vdW-DF2 run on NaMnO2 (P2/c), neutral manganese vacancy, 32-atom cell, from the pure elements (remark: doubtful: it includes the strain energy of another functional's geometry) finished: defect formation energy = 4.79 eV
r2SCAN+rVV10 run on LiMg2Pt (R-3m), neutral magnesium-on-platinum antisite, under +2% of biaxial strain in the (111) plane, 32-atom cell, from the pure elements (remark: doubtful: it includes the strain energy of another functional's geometry) finished: defect formation energy = 2.62 eV
PW91 run on KLiTa2O6 (R3), neutral Ta vacancy (site 1 of 2), 30-atom cell, from the pure elements (remark: doubtful: it includes the strain energy of another functional's geometry) finished: defect formation energy = 15.96 eV
r2SCAN+rVV10 run on MnS (I-4m2), neutral sulfur self-interstitial, 32-atom cell, Mn-rich (remark: doubtful: it includes the strain energy of another functional's geometry) finished: defect formation energy = 4.39 eV
DFT-PBE run on Li2Fe2CS (P4mm), neutral interstitial oxygen, 24-atom cell, from the pure elements (remark: doubtful: it includes the strain energy of another functional's geometry) finished: defect formation energy = 0.15 eV
PET-OMat-S (machine-learned potential) run on NbMoS2Se2 (P3m1), neutral selenium vacancy (next to 3 Nb), 24-atom cell, from the pure elements (remark: doubtful: it includes the strain energy of another functional's geometry) finished: defect formation energy = 2.11 eV
DFT-PBE run on ordered Ta0.5Nb0.5P (Imm2), neutral tantalum-on-niobium antisite, under -2% of biaxial strain in the (001) plane ({001} on the underlying tetragonal axes), 36-atom cell, from the pure elements finished: defect formation energy = 0.17 eV
PET-OMat-S (machine-learned potential) run on VTaNbC3 (P3m1), neutral vanadium vacancy, 24-atom cell, from the pure elements finished: defect formation energy = 4.16 eV